Computed values

At the a collision-limit estimate on PBE0-D3(BJ) level, the gas-phase reaction Ru(cod)(CO)3 → Ru(cod)(CO)2 + CO (cod: 1,5-cyclooctadiene) (remark: not checked against measurements) shows a log₁₀ of the upper-bound high-pressure-limit rate coefficient in s⁻¹ at 200 °C of 1.4, a log₁₀ of the upper-bound high-pressure-limit rate coefficient in s⁻¹ at 300 °C of 4.3 and a log₁₀ of the upper-bound high-pressure-limit rate coefficient in s⁻¹ at 400 °C of 6.3.
At the a collision-limit estimate on ωB97M(2)//PBE0-D3(BJ) level, the gas-phase reaction GaMe2Cl → GaMeCl + Me (remark: not checked against measurements) shows a log₁₀ of the upper-bound high-pressure-limit rate coefficient in s⁻¹ at 200 °C of -16.9, a log₁₀ of the upper-bound high-pressure-limit rate coefficient in s⁻¹ at 300 °C of -10.7 and a log₁₀ of the upper-bound high-pressure-limit rate coefficient in s⁻¹ at 400 °C of -6.4.
According to a collision-limit estimate on CCSD(T)//PBE0-D3(BJ), the gas-phase reaction Ga(CF3)3 → Ga(CF3)2 + CF3 (remark: not checked against measurements) has a log₁₀ of the upper-bound high-pressure-limit rate coefficient in s⁻¹ at 200 °C of -12.4, a log₁₀ of the upper-bound high-pressure-limit rate coefficient in s⁻¹ at 300 °C of -6.8 and a log₁₀ of the upper-bound high-pressure-limit rate coefficient in s⁻¹ at 400 °C of -2.8.
At the a collision-limit estimate on PBE0-D3(BJ) level, the gas-phase reaction AlF(OH)2 → Al(OH)2 + F (remark: not checked against measurements) shows a log₁₀ of the upper-bound high-pressure-limit rate coefficient in s⁻¹ at 200 °C of -52.3, a log₁₀ of the upper-bound high-pressure-limit rate coefficient in s⁻¹ at 300 °C of -40.3 and a log₁₀ of the upper-bound high-pressure-limit rate coefficient in s⁻¹ at 400 °C of -31.8.
According to a collision-limit estimate on ωB97M-V//PBE0-D3(BJ), the gas-phase reaction Cu(iPrCp) → Cu + iPrCp (remark: not checked against measurements) has a log₁₀ of the upper-bound high-pressure-limit rate coefficient in s⁻¹ at 200 °C of -7.6, a log₁₀ of the upper-bound high-pressure-limit rate coefficient in s⁻¹ at 300 °C of -3.3 and a log₁₀ of the upper-bound high-pressure-limit rate coefficient in s⁻¹ at 400 °C of -0.3.
According to a collision-limit estimate on CCSD(T)//PBE0-D3(BJ), the gas-phase reaction Ti(NMe2)3(OtBu) → Ti(NMe2)3 + OtBu (remark: not checked against measurements) has a log₁₀ of the upper-bound high-pressure-limit rate coefficient in s⁻¹ at 200 °C of -32.9, a log₁₀ of the upper-bound high-pressure-limit rate coefficient in s⁻¹ at 300 °C of -23.8 and a log₁₀ of the upper-bound high-pressure-limit rate coefficient in s⁻¹ at 400 °C of -17.3.
According to a collision-limit estimate on CCSD(T)//PBE0-D3(BJ), the gas-phase reaction [TaF5]2 → 2 TaF5 (remark: not checked against measurements) has a log₁₀ of the upper-bound high-pressure-limit rate coefficient in s⁻¹ at 200 °C of 5.7, a log₁₀ of the upper-bound high-pressure-limit rate coefficient in s⁻¹ at 300 °C of 7.9 and a log₁₀ of the upper-bound high-pressure-limit rate coefficient in s⁻¹ at 400 °C of 9.5.
According to a collision-limit estimate on ωB97M(2)//PBE0-D3(BJ), the gas-phase reaction SnMe3Et → SnMe2Et + Me (remark: not checked against measurements) has a log₁₀ of the upper-bound high-pressure-limit rate coefficient in s⁻¹ at 200 °C of -14.6, a log₁₀ of the upper-bound high-pressure-limit rate coefficient in s⁻¹ at 300 °C of -8.8 and a log₁₀ of the upper-bound high-pressure-limit rate coefficient in s⁻¹ at 400 °C of -4.8.
At the a collision-limit estimate on r2SCAN-D4//PBE0-D3(BJ) level, the gas-phase reaction SnF4(thf) → SnF4 + THF (thf: tetrahydrofuran) (remark: not checked against measurements) shows a log₁₀ of the upper-bound high-pressure-limit rate coefficient in s⁻¹ at 200 °C of 6.5, a log₁₀ of the upper-bound high-pressure-limit rate coefficient in s⁻¹ at 300 °C of 8.4 and a log₁₀ of the upper-bound high-pressure-limit rate coefficient in s⁻¹ at 400 °C of 9.8.
At the a collision-limit estimate on PBE0-D3(BJ) level, the gas-phase reaction Rh(EtCp)(chd) → Rh(chd) + EtCp (chd: 1,3-cyclohexadiene) (remark: not checked against measurements; a structure keeps a stray imaginary mode) shows a log₁₀ of the upper-bound high-pressure-limit rate coefficient in s⁻¹ at 200 °C of -26.5, a log₁₀ of the upper-bound high-pressure-limit rate coefficient in s⁻¹ at 300 °C of -18.1 and a log₁₀ of the upper-bound high-pressure-limit rate coefficient in s⁻¹ at 400 °C of -12.2.
At the a collision-limit estimate on r2SCAN-D4//PBE0-D3(BJ) level, the gas-phase reaction [La(SiMe3)3]2 → 2 La(SiMe3)3 (remark: not checked against measurements) shows a log₁₀ of the upper-bound high-pressure-limit rate coefficient in s⁻¹ at 200 °C of -12.9, a log₁₀ of the upper-bound high-pressure-limit rate coefficient in s⁻¹ at 300 °C of -6.6 and a log₁₀ of the upper-bound high-pressure-limit rate coefficient in s⁻¹ at 400 °C of -2.2.
According to a collision-limit estimate on ωB97M(2)//PBE0-D3(BJ), the gas-phase reaction P(CF3)3 → P(CF3)2 + CF3 (remark: not checked against measurements) has a log₁₀ of the upper-bound high-pressure-limit rate coefficient in s⁻¹ at 200 °C of -12.2, a log₁₀ of the upper-bound high-pressure-limit rate coefficient in s⁻¹ at 300 °C of -6.5 and a log₁₀ of the upper-bound high-pressure-limit rate coefficient in s⁻¹ at 400 °C of -2.6.
According to a collision-limit estimate on r2SCAN-D4//PBE0-D3(BJ), the gas-phase reaction V(vinyl)4 → V(vinyl)3 + vinyl (remark: not checked against measurements) has a log₁₀ of the upper-bound high-pressure-limit rate coefficient in s⁻¹ at 200 °C of -4.6, a log₁₀ of the upper-bound high-pressure-limit rate coefficient in s⁻¹ at 300 °C of -0.5 and a log₁₀ of the upper-bound high-pressure-limit rate coefficient in s⁻¹ at 400 °C of 2.4.
According to a collision-limit estimate on ωB97M-V//PBE0-D3(BJ), the gas-phase reaction [BeH2]2 → 2 BeH2 (remark: not checked against measurements) has a log₁₀ of the upper-bound high-pressure-limit rate coefficient in s⁻¹ at 200 °C of 2.5, a log₁₀ of the upper-bound high-pressure-limit rate coefficient in s⁻¹ at 300 °C of 4.8 and a log₁₀ of the upper-bound high-pressure-limit rate coefficient in s⁻¹ at 400 °C of 6.5.
At the a collision-limit estimate on ωB97M-V//PBE0-D3(BJ) level, the gas-phase reaction TiMe4 → TiMe3 + Me (remark: not checked against measurements) shows a log₁₀ of the upper-bound high-pressure-limit rate coefficient in s⁻¹ at 200 °C of -9.6, a log₁₀ of the upper-bound high-pressure-limit rate coefficient in s⁻¹ at 300 °C of -4.7 and a log₁₀ of the upper-bound high-pressure-limit rate coefficient in s⁻¹ at 400 °C of -1.2.
At the a collision-limit estimate on ωB97M-V//PBE0-D3(BJ) level, the gas-phase reaction GaMe2(OMe) → GaMe(OMe) + Me (remark: not checked against measurements) shows a log₁₀ of the upper-bound high-pressure-limit rate coefficient in s⁻¹ at 200 °C of -16.4, a log₁₀ of the upper-bound high-pressure-limit rate coefficient in s⁻¹ at 300 °C of -10.4 and a log₁₀ of the upper-bound high-pressure-limit rate coefficient in s⁻¹ at 400 °C of -6.1.
At the a collision-limit estimate on r2SCAN-D4//PBE0-D3(BJ) level, the gas-phase reaction BCl(NMe2)2 → BCl(NMe2) + NMe2 (remark: not checked against measurements) shows a log₁₀ of the upper-bound high-pressure-limit rate coefficient in s⁻¹ at 200 °C of -26.5, a log₁₀ of the upper-bound high-pressure-limit rate coefficient in s⁻¹ at 300 °C of -18.4 and a log₁₀ of the upper-bound high-pressure-limit rate coefficient in s⁻¹ at 400 °C of -12.7.
At the a collision-limit estimate on CCSD(T)//PBE0-D3(BJ) level, the gas-phase reaction MoF3Cl2 → MoF3Cl + Cl (remark: not checked against measurements) shows a log₁₀ of the upper-bound high-pressure-limit rate coefficient in s⁻¹ at 200 °C of -8.5, a log₁₀ of the upper-bound high-pressure-limit rate coefficient in s⁻¹ at 300 °C of -4.0 and a log₁₀ of the upper-bound high-pressure-limit rate coefficient in s⁻¹ at 400 °C of -1.0.
According to a collision-limit estimate on CCSD(T)//PBE0-D3(BJ), the gas-phase reaction RhCp(cod) → Rh(cod) + Cp (cod: 1,5-cyclooctadiene) (remark: not checked against measurements) has a log₁₀ of the upper-bound high-pressure-limit rate coefficient in s⁻¹ at 200 °C of -25.4, a log₁₀ of the upper-bound high-pressure-limit rate coefficient in s⁻¹ at 300 °C of -17.4 and a log₁₀ of the upper-bound high-pressure-limit rate coefficient in s⁻¹ at 400 °C of -11.7.
According to a collision-limit estimate on PBE0-D3(BJ), the gas-phase reaction MoF5(NiPr2) → MoF5 + NiPr2 (remark: not checked against measurements) has a log₁₀ of the upper-bound high-pressure-limit rate coefficient in s⁻¹ at 200 °C of 0.7, a log₁₀ of the upper-bound high-pressure-limit rate coefficient in s⁻¹ at 300 °C of 4.2 and a log₁₀ of the upper-bound high-pressure-limit rate coefficient in s⁻¹ at 400 °C of 6.6.
According to a collision-limit estimate on r2SCAN-D4//PBE0-D3(BJ), the gas-phase reaction Ti(NCO)(OMe)3 → Ti(OMe)3 + NCO (remark: not checked against measurements) has a log₁₀ of the upper-bound high-pressure-limit rate coefficient in s⁻¹ at 200 °C of -27.9, a log₁₀ of the upper-bound high-pressure-limit rate coefficient in s⁻¹ at 300 °C of -19.4 and a log₁₀ of the upper-bound high-pressure-limit rate coefficient in s⁻¹ at 400 °C of -13.4.
According to a collision-limit estimate on ωB97M-V//PBE0-D3(BJ), the gas-phase reaction Rh(Me-amd)(cod) → Rh(cod) + Me-amd (Me-amd: N,N'-dimethylacetamidinato, cod: 1,5-cyclooctadiene) (remark: not checked against measurements; unsure, as CCSD(T) disagrees) has a log₁₀ of the upper-bound high-pressure-limit rate coefficient in s⁻¹ at 200 °C of -20.3, a log₁₀ of the upper-bound high-pressure-limit rate coefficient in s⁻¹ at 300 °C of -13.1 and a log₁₀ of the upper-bound high-pressure-limit rate coefficient in s⁻¹ at 400 °C of -8.1.
According to a collision-limit estimate on PBE0-D3(BJ), the gas-phase reaction Si(nPr)(OMe)3 → Si(OMe)3 + nPr (remark: not checked against measurements) has a log₁₀ of the upper-bound high-pressure-limit rate coefficient in s⁻¹ at 200 °C of -21.0, a log₁₀ of the upper-bound high-pressure-limit rate coefficient in s⁻¹ at 300 °C of -13.8 and a log₁₀ of the upper-bound high-pressure-limit rate coefficient in s⁻¹ at 400 °C of -8.7.
At the a collision-limit estimate on r2SCAN-D4//PBE0-D3(BJ) level, the gas-phase reaction InHI2 → InHI + I (remark: not checked against measurements) shows a log₁₀ of the upper-bound high-pressure-limit rate coefficient in s⁻¹ at 200 °C of -12.4, a log₁₀ of the upper-bound high-pressure-limit rate coefficient in s⁻¹ at 300 °C of -7.3 and a log₁₀ of the upper-bound high-pressure-limit rate coefficient in s⁻¹ at 400 °C of -3.8.
At the a collision-limit estimate on r2SCAN-D4//PBE0-D3(BJ) level, the gas-phase reaction Ir(C5Me5)(CO)2 → Ir(CO)2 + C5Me5 (remark: not checked against measurements; spin-orbit coupling is treated only roughly) shows a log₁₀ of the upper-bound high-pressure-limit rate coefficient in s⁻¹ at 200 °C of -21.3, a log₁₀ of the upper-bound high-pressure-limit rate coefficient in s⁻¹ at 300 °C of -14.1 and a log₁₀ of the upper-bound high-pressure-limit rate coefficient in s⁻¹ at 400 °C of -9.0.
At the a collision-limit estimate on ωB97M(2)//PBE0-D3(BJ) level, the gas-phase reaction TeCl(NH2) → TeCl + NH2 (remark: not checked against measurements; spin-orbit coupling is treated only roughly) shows a log₁₀ of the upper-bound high-pressure-limit rate coefficient in s⁻¹ at 200 °C of -9.1, a log₁₀ of the upper-bound high-pressure-limit rate coefficient in s⁻¹ at 300 °C of -4.5 and a log₁₀ of the upper-bound high-pressure-limit rate coefficient in s⁻¹ at 400 °C of -1.3.
According to a collision-limit estimate on ωB97M-V//PBE0-D3(BJ), the gas-phase reaction TaF3(OH)2 → TaF3(OH) + OH (remark: not checked against measurements) has a log₁₀ of the upper-bound high-pressure-limit rate coefficient in s⁻¹ at 200 °C of -34.0, a log₁₀ of the upper-bound high-pressure-limit rate coefficient in s⁻¹ at 300 °C of -24.9 and a log₁₀ of the upper-bound high-pressure-limit rate coefficient in s⁻¹ at 400 °C of -18.5.
According to a collision-limit estimate on r2SCAN-D4//PBE0-D3(BJ), the gas-phase reaction AlMe2(CH2tBu) → AlMe2 + CH2tBu (remark: not checked against measurements) has a log₁₀ of the upper-bound high-pressure-limit rate coefficient in s⁻¹ at 200 °C of -13.6, a log₁₀ of the upper-bound high-pressure-limit rate coefficient in s⁻¹ at 300 °C of -7.8 and a log₁₀ of the upper-bound high-pressure-limit rate coefficient in s⁻¹ at 400 °C of -3.7.
According to a collision-limit estimate on PBE0-D3(BJ), the gas-phase reaction TaF5(thf) → TaF5 + THF (thf: tetrahydrofuran) (remark: not checked against measurements) has a log₁₀ of the upper-bound high-pressure-limit rate coefficient in s⁻¹ at 200 °C of 6.1, a log₁₀ of the upper-bound high-pressure-limit rate coefficient in s⁻¹ at 300 °C of 8.2 and a log₁₀ of the upper-bound high-pressure-limit rate coefficient in s⁻¹ at 400 °C of 9.7.
At the a collision-limit estimate on ωB97M-V//PBE0-D3(BJ) level, the gas-phase reaction MnEt(CO)5 → MnEt(CO)4 + CO (remark: not checked against measurements) shows a log₁₀ of the upper-bound high-pressure-limit rate coefficient in s⁻¹ at 200 °C of 8.2, a log₁₀ of the upper-bound high-pressure-limit rate coefficient in s⁻¹ at 300 °C of 9.8 and a log₁₀ of the upper-bound high-pressure-limit rate coefficient in s⁻¹ at 400 °C of 10.9.
According to a collision-limit estimate on r2SCAN-D4//PBE0-D3(BJ), the gas-phase reaction NbF5(NH3) → NbF5 + NH3 (remark: not checked against measurements) has a log₁₀ of the upper-bound high-pressure-limit rate coefficient in s⁻¹ at 200 °C of 5.0, a log₁₀ of the upper-bound high-pressure-limit rate coefficient in s⁻¹ at 300 °C of 7.2 and a log₁₀ of the upper-bound high-pressure-limit rate coefficient in s⁻¹ at 400 °C of 8.7.
According to a collision-limit estimate on r2SCAN-D4//PBE0-D3(BJ), the gas-phase reaction Co(dmp)2 → Co(dmp) + dmp (dmp: 3-dimethylaminopropyl) (remark: not checked against measurements; a ground state's spin is unsure) has a log₁₀ of the upper-bound high-pressure-limit rate coefficient in s⁻¹ at 200 °C of -10.5, a log₁₀ of the upper-bound high-pressure-limit rate coefficient in s⁻¹ at 300 °C of -4.6 and a log₁₀ of the upper-bound high-pressure-limit rate coefficient in s⁻¹ at 400 °C of -0.6.